First-principles data

* Al<sub>2</sub>Cu (No. 140), argon atoms randomly occupying aluminum lattice sites, 9% of Al sites, equivalent to 6.2 per 100 total lattice sites, no thermal vibrations, isotropic average: r2SCAN + Kubo-Greenwood on PBEsol geometries (remark: the lattice partly rebuilt itself on relaxing; a cell changed shape, which a film might not allow; not fully relaxed) residual resistivity 65.2 μΩ cm, residual resistivity per defect concentration 11 μΩ cm per % of sites
* NiSi (No. 62), random substitution of nickel by vanadium, 12.0 per 100 lattice sites, i.e. 24% of the Ni sublattice, ferromagnetic initialization, static lattice, directionally averaged, two-current model: r2SCAN + Kubo-Greenwood on PBEsol geometries (remark: spin mixing could raise it; some moments ended antiparallel, which may not be the lowest order; a cell changed shape, which a film might not allow; this functional tends to overestimate metals' moments) residual resistivity 221 μΩ cm, residual resistivity per defect concentration 18 μΩ cm per % of sites
* Cu (No. 225), silver atoms randomly occupying copper lattice sites, concentration of 25.0 per 100 host sites, no thermal vibrations, isotropic average: PBEsol + Kubo-Greenwood residual resistivity 1.4 μΩ cm, residual resistivity per defect concentration 0.056 μΩ cm per % of sites
* AlRh (No. 221), tungsten atoms randomly occupying rhodium lattice sites, 12% of Rh sites, equivalent to 6.1 per 100 total lattice sites, no thermal vibrations, isotropic average: r2SCAN + Kubo-Greenwood on PBEsol geometries residual resistivity 136 μΩ cm, residual resistivity per defect concentration 22 μΩ cm per % of sites